formula  symmetry  functional  theoretical E_gap [eV]
GeSi29N40  Pm  DFT-HSE06  5.71